Calculations on orthorhombic CrFe3Ge8 [C222] with SevenNet-0 (machine-learned potential) (remark: doubtful: it relaxed to a cell whose proportions differ from the given one's by over 8%) yield a formation energy per atom of -0.08 eV atom⁻¹.
Calculations on V2WMoS8 [P-6m2] with DFT-PBE (remark: doubtful: it includes the strain energy of another functional's geometry) yield a formation energy per atom of -0.93 eV atom⁻¹.
Calculations on Al5P4As [I-4] with PET-OMat-S+D3(BJ) (machine-learned potential) yield a formation energy per atom of -0.54 eV atom⁻¹.
With DFT-PBE, we obtain for tetragonal TaSbO5 [I4mm] a formation energy per atom of -1.91 eV atom⁻¹.
With DFT-r2SCAN, we obtain for Ni3Sn3Si [Cm] a formation energy per atom of -0.16 eV atom⁻¹.
Calculations on Li2NbAsO6 [R3] with PW91 (remark: doubtful: it includes the strain energy of another functional's geometry) yield a formation energy per atom of -2.04 eV atom⁻¹.
Calculations on monoclinic ScInAl2N4 [Pm] with MACE-MPA-0 (machine-learned potential) yield a formation energy per atom of -1.09 eV atom⁻¹.
Calculations on orthorhombic Ga6SbBi5 [Pmm2] with DFT (LDA) (remark: doubtful: it includes the strain energy of another functional's geometry) yield a formation energy per atom of 0.00 eV atom⁻¹.